{"formula": "O vacancy near the interface of a SiO2 layer on top of Si3N4", "case": "d = 4.1 Å from interface 2 into a-SiO2, local coordination 2 × Si", "xc": "TASK", "remark": "one site in one model; shallow levels aren't counted; includes a wider rearrangement of the stack", "preferred charge state for a Fermi level at the valence band top of amorphous Si3N4 [e]": 2, "stable defect charge for the Fermi level at the bottom of the conduction band of amorphous Si3N4 [e]": -2}